Calculated properties

Calculations on NiRu<sub>5</sub>Si<sub>6</sub> (C2/m, monoclinic) (+1% uniaxial strain parallel to [010]) with r²SCAN yield a theoretical bandgap energy of 0.00 eV.

With r2SCAN0, we obtain for CO<sub>2</sub> (Pbcn, orthorhombic) (-0.75% biaxial strain parallel to (100)) a theoretical bandgap energy of 9.48 eV.

Calculations on SnBe<sub>2</sub>GePAs<sub>3</sub> (P1, triclinic) with r2SCAN50 yield a theoretical bandgap energy of 3.32 eV.

Calculations on CuAg<sub>2</sub>SiSe<sub>4</sub> (I-42m, tetragonal) with HSE06 yield a theoretical bandgap energy of 0.00 eV.